Computed values

| Compound | Symmetry | Functional | Result |
|---|---|---|---|
| RuSb6Zn | #12 | r²SCAN+rVV10 | electrons per atom (filled shells, Ru 4d) 7.6; band centre from the Fermi level (filled shells, Ru 4d) -2.32 eV; electrons per atom (filled shells, Zn 3d) 9.9; band centre from the Fermi level (filled shells, Zn 3d) -7.63 eV; electrons per atom (filled shells, Sb 5s) 1.7; band centre from the Fermi level (filled shells, Sb 5s) -9.38 eV |
| Cu3Pd4Si | #139 | r2SCAN meta-GGA | electrons per atom (filled shells, Pd 4d) 9.4; band centre from the Fermi level (filled shells, Pd 4d) -3.50 eV; electrons per atom (filled shells, Cu 3d) 9.8; band centre from the Fermi level (filled shells, Cu 3d) -2.46 eV; electrons per atom (filled shells, Si 3p) 2.8; band centre from the Fermi level (filled shells, Si 3p) -4.77 eV |
| CaSe2 | #15 | r²SCAN+rVV10 | electrons per atom (filled shells, Se 4p) 4.8; band centre from the valence band top (filled shells, Se 4p) -2.47 eV |
| Sc3TiTa3N8 | R-3m | r2SCAN meta-GGA | electrons per atom (filled shells, Sc 3d) 1.5; band centre from the Fermi level (filled shells, Sc 3d) -4.25 eV; electrons per atom (filled shells, Ti 3d) 2.3; band centre from the Fermi level (filled shells, Ti 3d) -4.68 eV; electrons per atom (filled shells, Ta 5d) 3.0; band centre from the Fermi level (filled shells, Ta 5d) -4.85 eV |
| F6HfPd | #225 | r2SCAN meta-GGA | electrons per atom (filled shells, Pd 4d) 8.2; band centre from the valence band top (filled shells, Pd 4d) -1.06 eV; electrons per atom (filled shells, Hf 5d) 1.4; band centre from the valence band top (filled shells, Hf 5d) -4.19 eV; electrons per atom (filled shells, F 2p) 5.6; band centre from the valence band top (filled shells, F 2p) -3.30 eV |
| O | #69 | r²SCAN+rVV10 | electrons per atom (filled shells, O 2p) 3.7; band centre from the valence band top (filled shells, O 2p) -4.75 eV |
| BCs3Ge2O7 | #15 | r2SCAN meta-GGA | electrons per atom (filled shells, B 2p) 1.0; band centre from the valence band top (filled shells, B 2p) -5.19 eV; electrons per atom (filled shells, O 2p) 5.1; band centre from the valence band top (filled shells, O 2p) -2.07 eV |
| CaCuPuSe3 | #63 | r2SCAN meta-GGA | electrons per atom (filled shells, Cu 3d) 9.7; band centre from the valence band top (filled shells, Cu 3d) -2.56 eV; electrons per atom (filled shells, Pu 6d) 2.2; electrons per atom (filled shells, Pu 5f) 5.4; band centre from the valence band top (filled shells, Pu 5f) -0.96 eV; electrons per atom (filled shells, Se 4p) 4.8 |
| Rh6SnTc | #123 | r2SCAN meta-GGA | electrons per atom (filled shells, Sn 5p) 2.6; band centre from the Fermi level (filled shells, Sn 5p) -4.48 eV |
| Al4AuCu15 | #123 | r2SCAN meta-GGA | electrons per atom (filled shells, Cu 3d) 9.8; band centre from the Fermi level (filled shells, Cu 3d) -3.38 eV; electrons per atom (filled shells, Au 5d) 9.7; band centre from the Fermi level (filled shells, Au 5d) -5.22 eV; electrons per atom (filled shells, Al 3p) 2.7; band centre from the Fermi level (filled shells, Al 3p) -4.13 eV |
| CoNi | #5 | r2SCAN meta-GGA | electrons per atom (filled shells, Co 3d) 7.7; band centre from the Fermi level (filled shells, Co 3d) -2.90 eV; electrons per atom (filled shells, Ni 3d) 8.8; band centre from the Fermi level (filled shells, Ni 3d) -2.48 eV |
| La6PtSe5 | #12 | r²SCAN+rVV10 | electrons per atom (filled shells, La 5d) 2.1; band centre from the Fermi level (filled shells, La 5d) -2.92 eV; electrons per atom (filled shells, La 4f) 0.2; band centre from the Fermi level (filled shells, La 4f) -2.67 eV; electrons per atom (filled shells, Pt 5d) 8.8; band centre from the Fermi level (filled shells, Pt 5d) -3.55 eV |